[PET-OMat-S (machine-learned potential)] TlMgLaMoO6 in No. 216: volume = 12.9 Å³/atom
[SevenNet-0 (machine-learned potential)] LiBiZr2O6 in No. 146: volume = 13.7 Å³/atom
[MACE-MPA-0 (machine-learned potential)] TaNbN2 in C2/m, at 6 GPa: volume = 10.9 Å³/atom
[GGA-PBEsol] Cd4Sn3Pb in I-42m: volume = 25.7 Å³/atom